1. wz-CdS (P6_3mc) with 2.78% Cl substitution on the S sublattice, 5.5×10²⁰ cm⁻³, periodic array of neutral dopants, at the undoped r2SCAN+rVV10 lattice, site symmetry 3m: r²SCAN (remark: not checked against measurements) mean nearest-neighbor distance of Cl 2.746 Å, shortest nearest-neighbor distance of Cl 2.740 Å, longest nearest-neighbor distance of Cl 2.763 Å, displacement of Cl from the lattice site 0.00 Å, mean nearest-neighbor distance of the replaced atom in the undoped host 2.534 Å
2. wz-CdSe (P6_3mc) with Cl substituting on 6.25% of the Se sites, 1.1×10²¹ cm⁻³, periodic array of neutral dopants, at the undoped r2SCAN+rVV10 lattice, site symmetry 3m: r²SCAN (remark: not checked against measurements) mean nearest-neighbor distance of Cl 2.763 Å, shortest nearest-neighbor distance of Cl 2.761 Å, longest nearest-neighbor distance of Cl 2.770 Å, displacement of Cl from the lattice site 0.03 Å, mean nearest-neighbor distance of the replaced atom in the undoped host 2.642 Å